Formula  System  Theory  Remark  Result
carbon on the oxygen site near the interface of a-HfO₂ on a-InGa₃Zn₂O₈  6.8 Å into the amorphous InGa3Zn2O8 from interface 2  TASK  one site in one model; the glass itself may hold the carrier; the defect moves or rebonds away from this site; includes a wider rearrangement of the stack; an unsure charge correction; the same calculation in HSE06 missed its lab check  Fermi level above the amorphous InGa₃Zn₂O₈ VBM at which charge states +6 and -2 have equal formation energy 2.11 eV
an O vacancy with added N near the interface of amorphous Al2O3 on amorphous InGa3Zn2O8  1.2 Å into the amorphous Al2O3 from interface 1  TASK  one site in one model; one charge is only metastable; the glass itself may hold the carrier; the passivant doesn't stay bonded at the defect; includes a wider rearrangement of the stack; an unsure charge correction; the same calculation in HSE06 missed its lab check  Fermi level above the amorphous InGa₃Zn₂O₈ VBM at which charge states +5 and +4 have equal formation energy -0.23 eV